At the r2SCAN meta-GGA level, Fe₂RhCu (space group I4/mmm) shows a Bader partial charge averaged over Fe sites of 0.44 e, a Bader partial charge averaged over Rh sites of -0.75 e and a Bader partial charge averaged over Cu sites of -0.14 e. According to r2SCAN with spin–orbit coupling, NbCo₄Ru (space group F4̄3m) has a spin magnetisation of 1.18 T. According to r2SCAN meta-GGA, MoAl (space group P4/nmm) has an elastic modulus c11 of 313 GPa, an elastic modulus c12 of 91.8 GPa, an elastic modulus c13 of 131 GPa, an elastic modulus c33 of 273 GPa, an elastic modulus c44 of 136 GPa and an elastic modulus c66 of 118 GPa. According to r2SCAN meta-GGA, V₄W₂Al₃C₃ (space group C2/c) has a reflectance at 450 nm of 48 %, a reflectance at 550 nm of 39 %, a reflectance at 633 nm of 45 % and a reflectance at 650 nm of 47 %. According to r2SCAN meta-GGA, SrIn2Ga2 (space group I4/mmm) has an interband imaginary permittivity ε″ at 0.5 eV of 49, an interband imaginary permittivity ε″ at 0.75 eV of 22, an interband imaginary permittivity ε″ at 1 eV of 21, an interband imaginary permittivity ε″ at 1.25 eV of 25, an interband imaginary permittivity ε″ at 1.5 eV of 30 and an interband imaginary permittivity ε″ at 2 eV of 30. At the HSE06 hybrid DFT level, AgPdIrO6 (space group P-31c) shows a largest absolute integrated magnetization in any Ir atomic sphere of 0.99 μB, a largest absolute integrated magnetization in any Ag atomic sphere of 0.26 μB and a largest absolute integrated magnetization in any O atomic sphere of 0.12 μB. According to r2SCAN meta-GGA, paralstonite BaCa(CO₃)₂ has an electron density-of-states effective mass of 1.1 m₀, a N_c at 300 K of 2.8e+19 per cm³, a ΔE to next CB of 0.76 eV, an effective mass of holes of 3.2 m₀, a m*_DOS,h of 5.6 m₀ and a N_v at 300 K of 3.4e+20 per cm³. According to r2SCAN meta-GGA, CaLaO₂(O₂) (space group Cm) has an elastic modulus c11 of 134 GPa, an elastic modulus c12 of 78.3 GPa, an elastic modulus c13 of 38.4 GPa, an elastic modulus c22 of 135 GPa, an elastic modulus c23 of 38.8 GPa and an elastic modulus c33 of 92.0 GPa.